Calculated properties

compound; space group; case; theory; remark; result
CrSi2; P6222; C40 structure, in tension along [10-10], other stresses relaxed; r2SCAN meta-GGA; this method missed its lab check; "ideal tensile strength (first peak of the true stress) 27.1 GPa; ratio of the ideal strength to the Young's modulus 0.065"
TiN; Fm-3m; ordered alloy with F on 1 of 8 N sites, neutral Ti8N7F cell of symmetry Fm-3m, in tension along [100], other stresses relaxed; r2SCAN meta-GGA; "not checked against measurements; earlier instabilities weren't tested; the pure host has one before its peak"; "ideal tensile strength (first peak of the true stress) 26.3 GPa; engineering tensile strain at the peak stress 12.5 %; change in the ideal tensile strength from the pure host's -17.3 %"
Mn segregated to a substitutional site at the Σ5 (310)[001] STGB in fcc Cu; -; 0 K tensile test normal to the grain boundary with no lateral cell relaxation, one Mn atom for every 0.20 nm² of boundary, 40-site bicrystal model measuring 3.6 Å in its narrowest direction with a boundary every 12 Å; DFT (PBEsol); "not checked against measurements; usually a few % past an instability"; ideal tensile strength (the highest normal stress) 20.3 GPa
tetragonal ruthenium dioxide (RuO2); P42/mnm; rutile-type, pulled along [110] with all other stress components at zero; r2SCAN meta-GGA; "this method missed its lab check; run without spin, though a magnetic state lies lower at the highest stress; in r2SCAN an instability sets in before the peak; the crystal gives way abruptly"; ideal tensile strength (first peak of the true stress) 28.4 GPa
cubic indium arsenide (InAs); F-43m; tensile axis [100], superimposed isotropic tension held at 2 GPa, remaining stresses relaxed, with the hydrostatically expanded crystal as the stress and strain reference; HSE06 on r2SCAN geometries; "not checked against measurements; a rough estimate, from a coarse k-mesh"; ideal tensile strength (estimated at r2SCAN's peak strain) 14.6 GPa
tetragonal zirconium trialuminide (ZrAl3); I4/mmm; D0₂₃, [100] uniaxial tensile stress, other stress components relaxed to zero; DFT (PBEsol); "the same calculation in r2SCAN missed its lab check; in r2SCAN an instability sets in before the peak"; ideal tensile strength (first peak of the true stress) 20.7 GPa
cubic beryllium telluride (BeTe); F-43m; stretched along [110], otherwise unconstrained; HSE06 on r2SCAN geometries; the same calculation in r2SCAN missed its lab check; ideal tensile strength (estimated at r2SCAN's peak strain) 12.3 GPa
interstitial C at the Σ7 (321)[-111] symmetric tilt grain boundary in bcc W; -; 0 K tensile test normal to the grain boundary with no lateral cell relaxation, one C atom for every 0.38 nm² of boundary, 60-site bicrystal model measuring 5.5 Å in its narrowest direction with a boundary every 13 Å; r2SCAN meta-GGA; "not checked against measurements; usually a few % past an instability"; ideal tensile strength (the highest normal stress) 33.6 GPa
orthorhombic nickel trialuminide (NiAl3); Pnma; cementite structure with lattice parameters c < a < b, uniaxial tensile stress in the [010] direction, transverse stresses relaxed; r2SCAN meta-GGA; "this method missed its lab check; in r2SCAN an instability sets in before the peak"; "ideal tensile strength (first peak of the true stress) 14.1 GPa; ratio of the ideal strength to the Young's modulus 0.084"